Calculated properties

Calculations on ordered Ru-for-Mo substitution (1 per 16 Mo sites) in Mo (molybdenum) (Im-3m) (charge-neutral Mo15Ru cell with Pm-3m symmetry) with r2SCAN yield an average cell edge a reduced to the host unit cell of 3.143 Å.
Calculations on the SiCl4* → SiCl3* + Cl* step on Ni/Si-terminated NiSi(111) carrying 1.9 preadsorbed acetylacetonate (acac) ligands per nm² (1.54 nm² cell, acac: acetylacetonate) with rev-vdW-DF2 (remark: the barrier may be too low, as DFT didn't follow the whole path) yield a Si–Cl distance in the transition state, breaking bond of 2.62 Å, a magnitude of the imaginary vibrational wavenumber at the saddle point, slab kept rigid of 106 cm⁻¹, a Bader charge on the adsorbate in the transition state (net) of -0.76 e and a ZPE difference between transition state and initial state of -0.05 eV.
With r²SCAN molecular dynamics, we obtain for one impact of a neutral 50 eV Ar atom on Si(100)-(2×1), with one F on each dimer atom (incident at 75° from the normal, on a line that passes 1.24 Å from F 1.5 Å above the top and 0.74 Å from F 1.5 Å above the top, slab at 0 K, depths below the host's highest atom, negative above it) (remark: one trajectory, not a mean) a ΔE_pot at 0.8 fs of -0.02 eV, a ΔE_pot at 5 fs of 0.03 eV, a ΔE_pot at 9.2 fs of 0.21 eV, a ΔE_pot at 13.4 fs of 0.45 eV, a ΔE_pot at 17.6 fs of 0.42 eV and a ΔE_pot at 21.8 fs of 0.21 eV.
Calculations on vacancy-mediated Ni diffusion in orthorhombic TiSi2 (titanium disilicide) (Cmcm) (substituting for Si, with an Si vacancy partner, cell setting a < c < b, rich conditions bounded by the elemental phases or by spontaneous vacancy formation, other compounds neglected) with PBEsol on r²SCAN geometries (remark: the same calculation in r2SCAN missed its lab check; diffusion in real samples may be far faster) yield a Q with thermal equilibrium vacancies (Ti-rich limit) of 1.72 eV and a Q with thermal equilibrium vacancies (Si-rich limit) of 2.73 eV.
With HSE06 on r²SCAN geometries, we obtain for a Zn atom (bonded to 4 O; 2.48 Å from the defect) at an O vacancy holding two H (charge +2; as one H on metal and a hydroxyl; the missing O was bonded to 2 In and 2 Zn; nearest metals In at 2.1 Å, In at 2.1 Å, Zn at 2.2 Å, Zn at 2.5 Å and Ga at 3.4 Å) in amorphous InGaZnO4 (cooled at 3 K/ps) (remark: such values missed their lab check; a learned potential made the glass) a ⁶⁷Zn quadrupolar coupling constant C_Q of 13.4 MHz.
Calculations on a C–vacancy defect pair (C_i–V_Al) in tetragonal Al3Ta (tantalum trialuminide) (I4/mmm) (D0_22 phase, vacant Al 4d site) with RPBE + defect scattering theory (remark: not checked against measurements; only the initial slope, as a whole at.% may add far less; spin-orbit coupling would change it) yield an orientationally averaged specific residual resistivity (dilute limit) of 87.8 μΩ cm per at.%.
Calculations on a shorted Hf0.5Zr0.5O2-based FeCAP (Pca21 phase, (111) orientation) with Pt(111) electrodes (6 cation planes thick, ordered alloy, fcc Pt strained to fit the film, abrupt single-domain model, polarization counted from cubic fluorite, with 1 O added for each outermost cation at its top interface, polarized away from the top interface, at the interface that the polarization points away from) with r²SCAN+rVV10 (remark: not checked against measurements; an electrode reconstructed) yield a number of contacts per unit area between film Zr and electrode Pt atoms of 4.4 per nm², a length of the shortest contact between zirconium in the film and platinum in the electrode of 3.12 Å and a mean separation of film Zr and electrode Pt atoms in contact across the interface of 3.24 Å.
Calculations on the product adduct Nb(N(CH3)2)4(CH3O)···HN(CH3)2 of the gas-phase protolysis of Nb(N(CH3)2)5 by CH3OH (2S+1 = 1) with r²SCAN-D4//ωB97X-D3(BJ) (remark: not checked against measurements) yield a ΔH(298 K) relative to separated reactants of -103.0 kJ/mol.
Calculations on a Zn atom (bonded to 4 O; to 5 O without the defect; 2.43 Å from the defect) at an O vacancy with one H 3.9 Å away (charge +1; as H on metal; the missing O was bonded to 1 In and 3 Zn; the metals nearest to the vacant site are Zn at 2.0 Å, Zn at 2.1 Å, Zn at 2.4 Å, In at 2.5 Å and In at 3.0 Å) in non-crystalline In–Ga–Zn oxide with [In]:[Ga]:[Zn] = 3:1:1 with LAK on r²SCAN geometries (remark: such values missed their lab check; a learned potential made the glass) yield a ⁶⁷Zn quadrupolar coupling constant C_Q of -19.8 MHz.
With rev-vdW-DF2, we obtain for BH2N(C(CH3)(NCH(CH3)2))(CH(CH3)2)* → BHN(C(CH3)(NCH(CH3)2))(CH(CH3)2)* + H* on Co(0001) (remark: this method missed its lab check; a lower, chelated state may have been missed) an activation barrier relative to the adsorbed reactant of 0.40 eV.
With dielectric-dependent r²SCAN hybrid on r²SCAN geometries, we obtain for N_Se at the Se core of the 30° Shockley partial dislocation in cubic ZnSe (zinc monoselenide) (F-43m) (b = (1/6)⟨112⟩, line along ⟨110⟩, gliding on (111), most stable core structure found, 16.0 Å of dislocation line per defect) (remark: the same calculation in r2SCAN missed its lab check in Si; only the best place tried, as it's hardly bound or is repelled; includes the potential of a charged line, which depends on the cell) a segregation energy from the bulk (charge state -1) to the dislocation core (charge state +1), Fermi level at mid-gap, sign chosen so that positive means attraction of 0.01 eV.
With RPBE on rescaled r²SCAN geometries, we obtain for Cl in an interstitial position in hexagonal Hf (hafnium metal) (P6_3/mmc) (most favorable position, Cl 6-fold coordinated by Hf, with respect to Cl in gaseous Cl2) (remark: not checked against measurements) a solution energy E_sol excluding zero-point energy of -0.06 eV and an energy of solution corrected for zero-point vibrations using r2SCAN frequencies of -0.01 eV.
Calculations on SiH(CH3)3 coadsorbed with acac on Ir(111) (acac preadsorbed at 3.1 nm⁻²) (1.61 nm² cell, acac: acetylacetonate) with rev-vdW-DF2 (remark: this method missed its lab check on clean surfaces; it may split as it lands; the layer has a lower arrangement that the search missed; the search may have missed a lower arrangement of the layer; the clean surface's cell may differ in width) yield an adsorption energy relative to that on the clean surface (positive = destabilized) of 0.10 eV.
With r²SCAN ΔSCF on r²SCAN+rVV10 geometries, we obtain for an O atom (in C5H7O2; bonded to C; accepting 2 H bonds from O) of reacted acetylacetone (enol) (split into C5H7O2 (on Ga) and H (on O)) on hydroxylated β-Ga2O3(010) surface with 5.8 terminal and 5.8 bridging OH groups per nm² (adsorbed at an areal density of 0.73/nm²) (remark: its lab check passed, but had no case like this; other products may be lower) an O 1s BE (vs. E_vac of the adsorbate-free surface, one-point calibration to experiment) of 536.82 eV, an oxygen 1s core-electron binding energy shift (ΔCEBE) from the same level in the substrate of 1.08 eV, an O 1s initial-state shift vs. the substrate line of 0.53 eV and a relaxation contribution to the O 1s chemical shift with respect to the substrate peak of 0.55 eV.
With r2SCAN, we obtain for a Pd substitutional on B in c-boron nitride a minimum Pd–N interatomic distance in charge state -1 of 1.90 Å, a palladium displacement from the lattice site in the -1 charge state of 0.09 Å, a minimum Pd–N interatomic distance in charge state -2 of 1.92 Å, a palladium displacement from the lattice site in the -2 charge state of 0.02 Å, a minimum Pd–N interatomic distance in charge state -3 of 1.95 Å and a palladium displacement from the lattice site in the -3 charge state of 0.02 Å.
With r²SCAN+rVV10, we obtain for a substrate-free film of 6 cation layers cut parallel to (100) from crystalline TiO2 of the α-PbO2 structure type (Pbcn) (hkl in the 4.5 × 5.5 × 4.9 Å cell setting, 1 H2O/27 Å² adsorbed on each face) (remark: not checked against measurements; sensitive to the arrangement of H; the k-mesh can miss a band edge) a bulk-referenced electron affinity (average of the two surfaces) of 4.37 eV.
Calculations on In on Bi's site in BiSbTe3 (P2/m) (an ordered alloy, with the pure elements as reservoirs) with r²SCAN+rVV10 with HSE06 band edges (remark: an unsure finite-size correction; not checked against measurements) yield a defect formation energy at mid-gap of -0.24 eV and a stable charge state q at midgap EF of 0.00 e.
With ωB97M-V//r²SCAN+rVV10, we obtain for the ligand transfer O* + COCl2 → O-COCl* + Cl*, which hands Cl to a top Al atom (originally bonded to 3 O) on bare amorphous Al2O3 (1.11 nm² cell) (remark: not checked against measurements; one patch of a glass that a learned potential made) an adsorption energy before reaction (negative if bound) of -1.55 eV and a reaction energy from the separated reactants to the product, at the best site found of -2.99 eV.
Calculations on 4H-SiC (P63mc) with Cd on 6.25% of the Si sites (3.0×10²¹ cm⁻³) (periodic array of neutral dopants, site beside 4 C (hexagonal), at the undoped r2SCAN lattice, site symmetry 3m, no spin-orbit coupling) with HSE06 on r²SCAN geometries (remark: not checked against measurements; another form is close in energy, and other methods may prefer it; the valence band edge is ill-defined) yield a calculated center energy of the second-lowest minority-spin in-gap band relative to Ev of 1.15 eV, a calculated second-lowest minority-spin in-gap impurity band bottom relative to the VBM of 0.51 eV, a calculated second-lowest minority-spin in-gap impurity band, top above E_VBM of 1.51 eV, an occupation of the second-lowest minority-spin in-gap impurity band of 4 %, a Cd character of the second-lowest minority-spin in-gap impurity band of 22 % and a contribution of the neighbors of Cd to the second-lowest minority-spin impurity band in the gap of 58 %.
With DD-r²SCAN, we obtain for a N–vacancy defect pair (N_O–V_In) in bixbyite diindium trioxide (In site with 6 O ligands, mean bond length 2.19 Å, net spin moment 1 μB when the charge is +1 and 2 μB when it is 0, metastable geometry at charge +1) (remark: one charge is never the lowest (negative U); from an extrapolated curve; such barriers missed their lab check, and real ones can be far lower) a ΔEb for electron capture, q = +1 (classical, from potential energy curves along the configuration coordinate) of 0.01 eV and a Marcus electron-capture barrier, q = +1 of 0.01 eV.
Calculations on H3PO4-mediated Ge–O cleavage of Ge(OH)3-OSiH3 in water (cluster model for the oxide of SiGe) (associative pathway, 4 additional explicit waters, etchant concentration 1 mol/L) with r²SCAN-D4/SMD//B3LYP-D4 (remark: this method missed its lab check) yield a relative Gibbs energy of the post-reaction complex (25 °C, separated reactants as zero) of 12.9 kJ/mol.
With r2SCAN, we obtain for an O atom (bonded to 4 Zn; 2.97 Å from the defect) at an O vacancy (charge 0; the missing O was bonded to 1 Ga and 2 Zn; nearest metals Zn at 1.6 Å, Zn at 1.6 Å, Ga at 1.6 Å, Zn at 3.3 Å and Zn at 3.4 Å) in Ga-Zn-O in the amorphous phase (Ga:Zn at. ratio 1:2) (remark: such values missed their lab check; a learned potential made the glass) a ¹⁷O NMR quadrupolar coupling parameter C_Q of -2.26 MHz and an asymmetry parameter of the nuclear quadrupole interaction of 0.85.
Calculations on Hf migration by the vacancy mechanism in TaN (P-6m2) (on Ta's site, paired with a vacancy of Ta) with PBEsol on r²SCAN geometries (remark: not checked against measurements) yield a binding energy of the solute–vacancy pair (positive values mean binding) of 0.28 eV.
Calculations on a N substitutional on Sb in AlSb (aluminium antimonide) (q = -1, 1 unpaired spin) with r2SCAN yield a N off-centering distance d_off of 0.02 Å.